Computed values

aqueous Zr(OH)3-OZr(OH)3, before any attack on the bond shown by the dash by B3LYP-D4/C-PCM -> interatomic distance r(Zr-O) for the bond to the departing group 1.965 Å
melt-quenched amorphous InGaZnO$_4$ (quench rate 3 K/ps), O atom (neighbours Ga at 1.83 Å (which has 4 O), Zn at 1.91 Å (5 O), In at 2.14 Å (5 O)), quenched sample no. 1, free of defects, convolved with a 1 eV broadening function, energies calibrated on the observed peak of ZnO by r2SCAN with half a core hole (remark: such values missed their lab check; a learned potential made the glass) -> O K-edge absorption threshold (taken at a cross-section of 0.25 Mb) 532.25 eV, center of mass of the O K-edge XAS spectrum between 528 and 548 eV 538.91 eV, O K-edge XAS peak position (1st of 4 peaks) 534.5 eV, O K-edge NEXAFS peak energy (2nd peak out of 4) 538.3 eV, energy position of peak 3 of 4 in the O K-edge absorption spectrum 542.4 eV, oxygen K-edge absorption peak energy (4th of 4 peaks) 546.4 eV